Computed values

## yttrium manganese germanide YMnGe [Pnma]
DFT (r2SCAN) results
noncollinear stabilization energy relative to the most stable collinear configuration: 0.0 meV per magnetic atom
frozen-geometry noncollinear (NCL) energy gain: 0.0 meV per magnetic atom
energy lowering from the most stable planar or collinear to a non-coplanar spin structure: 0.0 meV per magnetic atom
stabilization energy of the most stable spin configuration found, collinear or not, relative to the trial's own configuration: 0.0 meV per magnetic atom
net moment per magnetic atom from an unconstrained noncollinear calculation: 0.00 Bohr magnetons
magnetisation μ₀M with spins free to rotate: 0.00 T